Computed values

Task: estimate the DFT-r2SCAN result for K3Al(PO4)2 (No. 12).
Answer: conduction-band effective mass along b 0.48 m0, effective electron mass at 10° to the a* axis 0.50 m0 and electron mass 10° off the c-axis 0.54 m0

Q: What does r2SCAN+rVV10 give for sodium thallium cerium chloride (NaTlCeCl6) (No. 163)?
A: The DOS effective mass m_d* of the conduction band is 41 m0, the electron effective density of states (Nc) at 300 K is 6.6e+21 per cm³, the energy of the next conduction band above the lowest one is 0.00 eV, the effective hole mass is 1.1 m0, the valence band DOS mass is 1.1 m0 and the VB effective density of states at 300 K is 2.8e+19 per cm³.

Q: What does DFT-r2SCAN give for intermetallic NiZn3 (No. 221)?
A: The dip position in the reflection spectrum is 670 nm and the reflectance at the dip is 41 %.

Task: estimate the DFT-r2SCAN result for intermetallic Sr4CaMg2 (No. 166).
Answer: intraband plasma frequency 2.52 eV, r.m.s. Fermi speed 3.04 ×10⁵ m/s, figure of merit ρ_0λ 25.9 ×10⁻¹⁶ Ω m², ω_p,min 2.29 eV, largest intraband plasma frequency 2.93 eV and product of resistivity and electron mean free path along the most favourable axis 19.7 ×10⁻¹⁶ Ω m²